Simulation summary

(1 1 1)-oriented titanyl sulfate surface (P4/n) by r2SCAN+U => surface energy 0.56 J/m²